First-principles data

r²SCAN run on wurtzite GaN (P63mc), O on N's site next to a vacancy of N, charge 0 (remark: such values missed their lab check) finished: initial-state contribution to the N 1s XPS binding-energy shift from the pristine crystal, averaged over 2 atoms 4.8 Å from the defect centre = -0.19 eV
r²SCAN run on β-Si3N4, C substituting for Si (C_Si), charge state 0 (remark: such values missed their lab check) finished: initial-state contribution to the N 1s XPS binding-energy shift from the pristine crystal, averaged over 4 atoms 1.5 Å from the defect centre = 0.70 eV, initial-state contribution to the Si 2p XPS binding-energy shift from the pristine crystal, averaged over 2 atoms 2.8 Å from the defect centre = 0.07 eV, initial-state contribution to the Si 2p XPS binding-energy shift from the pristine crystal, averaged over 2 atoms 2.9 Å from the defect centre = 0.11 eV, initial-state contribution to the Si 2p XPS binding-energy shift from the pristine crystal, averaged over 4 atoms 3.0 Å from the defect centre = 0.09 eV, N 1s EB(defective) − EB(pristine) in the initial-state picture for an atom 3.2 Å from the defect centre = -0.17 eV, N 1s EB(defective) − EB(pristine) in the initial-state picture for an atom 3.3 Å from the defect centre = -0.10 eV
r²SCAN run on AlN, Li substituting for Al (Li_Al), charge state -2 (remark: such values missed their lab check) finished: initial-state contribution to the N 1s XPS binding-energy shift from the pristine crystal, averaged over 3 atoms 2.0 Å from the defect centre = -2.11 eV, N 1s EB(defective) − EB(pristine) in the initial-state picture for an atom 2.1 Å from the defect centre = -1.98 eV
r²SCAN run on boron nitride (F-43m), zinc-on-boron substitution, net charge -1 e (remark: such values missed their lab check) finished: initial-state contribution to the N 1s XPS binding-energy shift from the pristine crystal, averaged over 4 atoms 1.8 Å from the defect centre = -1.79 eV
r²SCAN run on Si2N2O (Cmc21, No. 36), O vacancy defect (Vac_O), charge state -2 (remark: such values missed their lab check) finished: initial-state N 1s BE shift vs. pristine bulk (one atom at 2.5 Å from the defect center, lower-valued of 2 distinct environments there) = -1.42 eV, initial-state chemical shift of the nitrogen 1s binding energy, referenced to the perfect lattice, for the atom with the higher value of 2 distinct kinds lying 2.5 Å from the centre of the defect = -1.01 eV, N 1s EB(defective) − EB(pristine) in the initial-state picture for an atom 2.6 Å from the defect centre = -1.12 eV, N 1s EB(defective) − EB(pristine) in the initial-state picture for an atom 2.7 Å from the defect centre = -2.07 eV, initial-state N 1s BE shift vs. pristine bulk (one atom at 2.8 Å from the defect center, lower-valued of 2 distinct environments there) = -2.15 eV, initial-state chemical shift of the nitrogen 1s binding energy, referenced to the perfect lattice, for the atom with the higher value of 2 distinct kinds lying 2.8 Å from the centre of the defect = -1.36 eV